Calculated properties

| formula | space group | system | theory | calculated minimum direct energy gap [eV] |
|---|---|---|---|---|
| tetragonal SrGaAlS4 | P4/nbm | on the lattice of BaGaAlS4 | DD-r2SCANH | 4.972 |